1. amorphous Al2O3 with 7.2 OH per nm², reaction O-H* + MoCp2H2 → O-MoH2(C5H5)* + CpH (MoCp2H2 = bis(cyclopentadienyl)dihydridomolybdenum) at a full inhibitor layer of aniline (bound by aniline + OH* → C6H6N* + H2O; 4.5 per nm²), less one molecule per cell,, 1.11 nm² cell, gas at 10 Pa: transition-state theory on HSE06-D3(BJ)//r²SCAN+rVV10 (remark: not checked against measurements; from a constrained structure, not a true saddle; one patch of a glass that a learned potential made; the slab has a lower form; with estimated vibrations) log10 of the first-order rate constant for reaction of the adsorbed species, in s⁻¹, at 250 °C -48.1